With r2SCAN+rVV10, we obtain for C9H11NO4S (space group P21) a conduction-band density-of-states effective mass of 6.2 m0, a conduction band effective density of states N_c at 300 K of 3.9e+20 cm^-3, an E_CB2 − E_CB1 of 0.00 eV, a hole effective mass m_p* of 7.9 m0, a hole density-of-states effective mass of 13 m0 and a N_v at 300 K of 1.1e+21 cm^-3.